Computed values

When a neutral Te vacancy in rhombohedral Li2GeTeO6 (space group R3, #146) (40-atom cell, chemical potentials of the pure elements) is calculated with PBEsol (remark: doubtful: it includes the strain energy of another functional's geometry), the formation energy is 11.0 eV. We ran PBE on a neutral O vacancy (3-fold site) in SnSiO4 (space group Cmmm) (24-atom cell, from the pure elements) (remark: doubtful: it includes the strain energy of another functional's geometry) and found that its formation energy is 3.5 eV. We ran MACE-MPA-0 (machine-learned potential) on a neutral Nb vacancy in rhombohedral TiNbCN (space group R3m, #160) (28-atom cell, chemical potentials of the pure elements) and found that its formation energy is 3.3 eV. When a neutral Zn vacancy in trigonal ZnSnAs2 (space group P3m1, #156) (36-atom cell, chemical potentials of the pure elements) is calculated with PET-OMat-S (machine-learned potential), the formation energy is 2.1 eV. When a neutral B vacancy (site 2 of 5) in monoclinic B5N2P2As (space group Cm, #8) (40-atom cell, chemical potentials of the pure elements) is calculated with PBE+D3(BJ) (remark: doubtful: it includes the strain energy of another functional's geometry), the formation energy is 1.3 eV. When a neutral Zr vacancy (site 1 of 3) in orthorhombic Hf4Zr3Sn (space group Pmm2, #25) (32-atom cell, chemical potentials of the pure elements) is calculated with MACE-MPA-0 (machine-learned potential), the formation energy is 2.7 eV. When a neutral Ir vacancy in tetragonal NbRu2Ir (space group P4/mmm, #123) (32-atom cell, chemical potentials of the pure elements) is calculated with PET-OMAD-S (machine-learned potential), the formation energy is 3.1 eV. When a neutral Li interstitial in Hf3ZrO8 (space group P2/m) (24-atom cell, from the pure elements) is calculated with TPSS (remark: doubtful: it includes the strain energy of another functional's geometry), the formation energy is 0.2 eV. When neutral As on the Al site (next to 3 As and 1 P) in trigonal InAl2P2As (space group P3m1, #156) (54-atom cell, chemical potentials of the pure elements) is calculated with r²SCAN (remark: doubtful), the formation energy is 2.8 eV. When a neutral Ge vacancy (5-fold site) in orthorhombic Hf3Ge3N8 (space group Imm2, #44) (28-atom cell, chemical potentials of the pure elements) is calculated with SCAN (remark: doubtful: it includes the strain energy of another functional's geometry), the formation energy is 3.5 eV. We ran SCAN on a neutral Ge vacancy in orthorhombic GeSi2 (space group Imm2, #44) (30-atom cell, Si-rich growth conditions) (remark: doubtful: it includes the strain energy of another functional's geometry) and found that its formation energy is 4.2 eV. When neutral interstitial B in hexagonal Pd3Ru (space group P63/mmc, #194) (24-atom cell, Ru-rich growth conditions) is calculated with revTPSS (remark: doubtful: it includes the strain energy of another functional's geometry), the formation energy is -0.3 eV. We ran MACE-MPA-0 (machine-learned potential) on a neutral Nb vacancy in rhombohedral TiTa2NbC4 (space group R3m, #160) (32-atom cell, chemical potentials of the pure elements) and found that its formation energy is 5.2 eV. We ran MACE-MPA-0 (machine-learned potential) on a neutral Al vacancy in In2AlPAs2 (space group Cm) (30-atom cell, from the pure elements) and found that its formation energy is 2.9 eV. When neutral Nb on the Ta site in tetragonal K3Ta2NbO9 (space group P4/mmm, #123) (30-atom cell, chemical potentials of the pure elements) is calculated with LDA (remark: doubtful: it includes the strain energy of another functional's geometry), the formation energy is 0.6 eV. We ran rVV10 on a neutral Te vacancy (site 6 of 7) in trigonal ordered WSe0.25Te1.75 (space group P3m1, #156) (36-atom cell, chemical potentials of the pure elements) and found that its formation energy is 2.5 eV. When neutral Ti on the Zr site in cubic ordered Zr0.25Ti0.75N (space group Pm-3m, #221) (32-atom cell, chemical potentials of the pure elements) is calculated with PBEsol, the formation energy is -0.5 eV. When a neutral N vacancy (next to 1 Al, 2 Ga and 1 In) in monoclinic ordered In0.5Al0.25Ga0.25N (space group Pm, #6) (32-atom cell, chemical potentials of the pure elements) is calculated with PBE, the formation energy is 2.8 eV. We ran PBEsol on a neutral Nb vacancy in Ta2NbC3 (space group P-3m1) (24-atom cell, from the pure elements) and found that its formation energy is 4.8 eV. We ran PBE+D3(BJ) on a neutral Sb vacancy in trigonal Cd2Sb2Te5 (space group P-3m1, #164) (36-atom cell, chemical potentials of the pure elements) and found that its formation energy is 1.7 eV. When a neutral Bi vacancy (6-fold site) in orthorhombic Rb2Bi3 (space group Fmmm, #69) (30-atom cell, Bi-rich growth conditions) is calculated with PBE, the formation energy is 1.0 eV. We ran PET-OMat-S (machine-learned potential) on neutral interstitial H in trigonal ZrReSi (space group P31m, #157) (27-atom cell, chemical potentials of the pure elements) and found that its formation energy is 0.3 eV. We ran PET-OMat-S (machine-learned potential) on a neutral P self-interstitial in monoclinic GaP (space group C2/m, #12) (Ga-rich chemical potentials, 36 atoms per supercell, biaxial ε_∥ = -1% in (11-20)) and found that its formation energy is 3.5 eV. When a neutral Ti-on-Zr antisite in Zr3TiN4 (space group Pm-3m) (32-atom cell, from the pure elements) is calculated with PBEsol, the formation energy is 0.3 eV. When a neutral Rh self-interstitial in cubic Rh (space group Fm-3m, #225) (27-atom cell, chemical potentials of the pure elements) is calculated with GFN1-xTB (tight binding), the formation energy is 5.0 eV. When a neutral Hf self-interstitial in trigonal ordered Hf0.5Ti0.5S2 (space group P-3m1, #164) (24-atom cell, chemical potentials of the pure elements) is calculated with PBE+D3(BJ), the formation energy is -2.7 eV. We ran r²SCAN on a neutral Si vacancy in tetragonal SnSi2Ge3 (space group I-4m2, #119) (30-atom cell, chemical potentials of the pure elements) (remark: doubtful: it includes the strain energy of another functional's geometry) and found that its formation energy is 2.8 eV. When a neutral O vacancy (next to 1 Zr) in tetragonal ordered PbZr0.5Ti0.5O3 (space group P4mm, #99) (30-atom cell, chemical potentials of the pure elements) is calculated with PBE, the formation energy is 4.8 eV. When a neutral Au vacancy (next to 3 Ag, 6 Au and 2 In) in trigonal Au3AgIn (space group P3m1, #156) (30-atom cell, chemical potentials of the pure elements) is calculated with PET-OMAD-S (machine-learned potential), the formation energy is 0.4 eV. When neutral Ga on the Zn site in rhombohedral GaZnAlO4 (space group R3m, #160) (28-atom cell, chemical potentials of the pure elements) is calculated with SevenNet-l3i5 (machine-learned potential), the formation energy is -0.1 eV. When a neutral Te vacancy (site 1 of 2) in rhombohedral IrSeTe (space group R3, #146) (24-atom cell, chemical potentials of the pure elements) is calculated with PET-OMat-S (machine-learned potential), the formation energy is 1.4 eV. We ran LDA on a neutral Sn vacancy in trigonal SnGe2 (space group P-3m1, #164) (24-atom cell, Ge-rich growth conditions) and found that its formation energy is 2.7 eV.